crystal; space group; system; method; remark; result
YNi₂GeP; I4mm; arsenic atom occupying a germanium lattice site, 1 of 5 replaced; r2SCAN meta-GGA; -; near-Fermi-level density of states (DOS, window half-width ≈ 0.4 eV) 0.453 states/eV per atom
barium iridium trioxide; C2/c; -; TM; -; near-Fermi-level density of states (DOS, window half-width ≈ 0.4 eV) 0.610 states/eV per atom
Co₃NiPt₄; I4/mmm; -; GGA-PBEsol; -; calculated E_gap 0.00 eV
ScCoPdZn; F-43m; neutral interstitial oxygen, 32-atom cell, chemical potentials of the pure elements; GGA-PBEsol; -; E_form -2.07 eV
MoNi2Si3; R3m; -; HSE06 hybrid DFT; -; near-Fermi-level density of states (DOS, window half-width ≈ 0.2 eV) 0.343 states/eV per atom
La₂Rh₂Zn(001) surface; C2/c; 7.7 Å thick layer; HSE06 hybrid DFT; -; calculated E_gap 0.00 eV
Ga₂AlAs₃; P31m; cadmium atom occupying a gallium lattice site (site 1 of 2), 1 of 12 replaced; AK13; -; "calculated maximum gap around the Fermi energy 1.484 eV; calculated energy of the lowest unoccupied state relative to the highest occupied state 0.000 eV"
Pd₃Bi₂MnO₈; P-1; tin atom occupying a bismuth lattice site, 1 of 4 replaced; r2SCAN meta-GGA; -; "unit-cell edge length a 5.547 angstrom; b-axis lattice constant 5.896 angstrom; lattice parameter c 6.522 angstrom; average distance from the dopant site to its 7 nearest neighbors 2.508 angstrom; volumetric strain based on volume per atom -0.869 %"
Mo₂Se₃Te; P2/m; two-dimensional (2D) nanosheet, 3 ML; HSE12s; doubtful; ionization energy 5.56 eV
Ga₂SSeTe; Cc; bromine atom occupying a selenium lattice site, 1 of 6 replaced; GGA-PBEsol; -; substitutional energy 0.96 eV
Ti₂Nb₂Mo₂CoCu; P-4m2; -; GGA-PBEsol; -; magnetic moment 0.06 μB per atom
PtPdTe₃S; -; gold atom occupying a platinum lattice site in a sheet, 1 of 4 replaced; HSE06 hybrid DFT; doubtful: it includes the strain energy of another functional's geometry; substitutional energy 1.77 eV